Simulation summary

PBEsol ΔSCF on r2SCAN+rVV10 geometries predicts that a surface Zr atom (bonded to 6 O, and to Cl of the adsorbate; 1.7 Å below the adsorbate-free surface's top heavy atom; one of 2 alike) beside intact adsorbed Si(nPr)Cl3 on (-111)-oriented monoclinic ZrO2 after surface hydroxylation (4.5 × 10¹⁴ OH/cm² in bridging sites) (coverage = 0.75/nm2) (remark: its lab check passed, but had no case like this; partly dissociated, with a bond stretched by over 18%; at best metastable, as a reacted form is lower; a bond of the surface opens; less sure for a transition metal in a compound) has an EB(Zr 3d5/2) − EB(substrate Zr 3d5/2) of 0.19 eV.